Calculated properties

According to PBEsol, a neutral Cu vacancy (V_Cu) (site 3 of 3) in monoclinic CaCu12 (C2/m) (26-atom cell) has a density of states within about 0.4 eV of the Fermi level of 0.326 states/eV per atom. At the HSE06 level, an As dopant on a S site (As_S) in cubic ordered ZnS0.25Se0.75 (P-43m) (1 in 4) (remark: doubtful: it includes the strain energy of another functional's geometry) shows a substitution energy of 2.8 eV. According to PBEsol, a hexagonal ScZrCu4Ga2(11-20) slab (P-6m2) (4.2 Å film) has a density of states within about 0.2 eV of the Fermi level of 0.662 states/eV per atom. According to r2SCAN, a neutral Sc-on-Co antisite defect (Sc_Co) in rhombohedral Sc2CoSnO6 (R3) (40-atom cell) has a mean outward shift of the defect site's first shell of neighbours of -0.021 Å and a largest shift of a host atom of 0.079 Å. According to LDA, orthorhombic MoVSe4 (Pmma) has a density of states within about 0.4 eV of the Fermi level of 0.630 states/eV per atom and a largest spin moment on one atom of 0.000 μB. According to r²SCAN+SOC, a trigonal La3P2S(11-20) slab (P-3m1) (8.4 Å film) has a surface energy of 1.3 J/m². According to r2SCAN, NbFeIr2 (P4/mmm) has a density of states within about 0.4 eV of the Fermi level of 0.675 states/eV per atom, a spin polarisation near the Fermi level of -8.14 % and a largest spin moment on one atom of 2.429 μB. At the EAM (force field) level, tetragonal Fe4CoPt3 (I4/mmm) shows an elastic constant C11 of 254.6 GPa, an elastic constant C12 of 167.5 GPa, an elastic constant C13 of 185.2 GPa, an elastic constant C33 of 157.3 GPa and an elastic constant C44 of 90.19 GPa.